mBEEF gives TiTaAl [P6₃/mmc] a density of states within about 0.2 eV of the Fermi level of 0.390 states/eV per atom. PET-OMat-S (machine-learned potential) gives YOs₂ [Fd3̄m] (remark: without LO-TO splitting) a highest zone-center phonon of 210 cm⁻¹. r2SCAN gives InCuPbS3 [Cmcm] a lattice constant a of 3.855 Å, a lattice constant b of 12.62 Å, a lattice constant c of 10.36 Å, a density of 6.353 g/cm³, a mean distance to the nearest neighbour of 2.458 Å and a shortest distance from S to its first shell of neighbours of 2.251 Å. r2SCAN gives BaPb₃ [R3̄m] a volume of 34.3 Å³ per atom.